Simulation summary

* Pt₂FeMn [Pmmm]: PW91 average DOS within approximately ±0.4 eV of the Fermi level 0.611 states/eV per atom, largest single-site spin moment (m_max) 3.831 μB
* Sn₂Si₄C₅Ge [P3m1], +1% biaxial strain in the (0001) plane: DFT-LDA average DOS within approximately ±0.4 eV of the Fermi level 0.170 states/eV per atom